Calculated properties

| formula | space group | functional | remark | mixing energy relative to Lu$_{2}$Si$_{2}$O$_{7}$ and Al$_{2}$Si$_{2}$O$_{7}$ in the C2/m structure [meV/atom] |
|---|---|---|---|---|
| LuAlSi$_{2}$O$_{7}$ | C2 | HISS+SOC | doubtful: it includes the strain energy of another functional's geometry | 3.585 |